Simulation summary

Formula & Case & Theory & Remark & A_iso(¹¹⁵In) [MHz] & ¹¹⁵In hyperfine coupling tensor principal component (smallest in magnitude) [MHz] & ¹¹⁵In A-tensor principal value (middle by absolute value) [MHz] & Principal ¹¹⁵In hyperfine coupling constant of greatest magnitude [MHz] \\
\hline
melt-quenched amorphous InGaZnO4 (quench rate 3 K/ps) & In atom (neighbours O at 2.04, 2.09, 2.12, 2.17 and 2.22 Å; H at 2.45 Å; nearest metal Zn at 2.91 Å; 2.45 Å from the defect) at interstitial H (charge 0; as H on metal; nearest metals Zn at 1.7 Å, In at 2.4 Å, Ga at 2.5 Å, Ga at 2.6 Å and In at 3.0 Å) & LAK on r²SCAN geometries & a learned potential made the glass; the isotropic part lacks core polarization; this form is never the stable one in HSE06 & -112 & -109 & -110 & -118 \\